an intermediate of the gas-phase ligand exchange Cu(iPr-amd) + Al(N(CH3)2)3 → Cu(N(CH3)2) + Al(N(CH3)2)2(iPr-amd) (singlet, with both the old and the new bonds; iPr-amd: N,N'-diisopropylacetamidinate) was studied in ωB97X-D3(BJ), where its Cu-N internuclear distance for the bond broken in going from reactants to products equals 1.99 Å, its Mayer bond order of the Cu–N bond broken in the reaction equals 0.51, its Al-N internuclear distance for the bond broken in going from reactants to products equals 1.90 Å, its Mayer bond order of the Al–N bond broken in the reaction equals 0.71, its distance between the Cu and N atoms that become bonded in the reaction equals 2.11 Å and its Mayer bond order for the copper–nitrogen bond established in the course of the reaction equals 0.40.

gaseous Cu(nacnac)(PF3) (name: (N,N'-dimethyl-2,4-pentanediiminato)(trifluorophosphine)copper) was studied in ωB97X-D3(BJ), where its distance from central Cu to ligand N equals 1.928 Å, its copper–phosphorus distance equals 2.093 Å, its θ_N-Cu-N equals 102 deg and its N–Cu–P angle equals 129 deg.

Within ωB97X-D3(BJ), the transition state of the gas-phase silylation Cu(dmap)2 + SiH2Cl2 → Cu(SiHCl2)(dmap) + Hdmap (doublet path, step 2 of 2; Hdmap: 1-dimethylamino-2-propanol, dmap: 1-dimethylamino-2-propoxide) is found to have a Cu-N internuclear distance for the bond broken in going from reactants to products of 2.04 Å, a Mayer bond order of the Cu–N bond broken in the reaction of 0.80, a H-Si internuclear distance for the bond broken in going from reactants to products of 2.23 Å, a Mayer bond order of the H–Si bond broken in the reaction of 0.34, a distance between the Cu and Si atoms that become bonded in the reaction of 3.08 Å and a Mayer bond order for the copper–silicon bond established in the course of the reaction of 0.18.